| Crystal | Symmetry | System | Functional | Remark | Result |
|---|---|---|---|---|---|
| K2SnTe3 | Cmce | (001) surface plane, 4.4 Å thin film | PBE | - | specific surface energy 0.1 J/m2 |
| Cd2MgO6Zn3 | C2 | - | PBE | - | ΔH_f -1.5 eV atom⁻¹ |
| Co2Pd4Si3 | Amm2 | (010) surface plane, 5.2 Å thin film | PBE | doubtful: it includes the strain energy of another functional's geometry | specific surface energy 2.0 J/m2 |
| spinel Ni2O4Zn | - | - | PBEsol | - | volume 10 Å^3/atom |